Computed values

crystal  case  method  adsorption energy of H on an anion [eV]
fersmite (CaNb2O6)  (010) slab  r²SCAN  0.81